{"compound": "HfZrTa2Si2(100) slab", "space_group": "I4mm", "system": "7.6 Å film", "method": "DFT-r2SCAN", "electronic DOS in a window of about ±0.2 eV centered on the Fermi energy [states/eV per atom]": 0.887}
{"compound": "Pd3Au4Cu(010) slab", "space_group": "C2/m", "system": "8.0 Å film", "method": "DFT-r2SCAN", "electronic DOS in a window of about ±0.2 eV centered on the Fermi energy [states/eV per atom]": 0.486}
{"compound": "Co", "space_group": "P6/mmm", "system": "(0001) surface, 4.0 Å film", "method": "DFT-HSE06", "remark": "doubtful: the run may have ended in a false, metastable or unconverged electronic or spin state", "electronic DOS in a window of about ±0.2 eV centered on the Fermi energy [states/eV per atom]": 0.221, "near-EF spin polarization [%]": 13.45, "maximum local spin moment [Bohr magnetons]": 2.107}
{"compound": "FePtCu(110) slab", "space_group": "Imm2", "system": "8.6 Å film", "method": "DFT-r2SCAN", "electronic DOS in a window of about ±0.2 eV centered on the Fermi energy [states/eV per atom]": 0.590, "near-EF spin polarization [%]": -42.06, "maximum local spin moment [Bohr magnetons]": 3.343}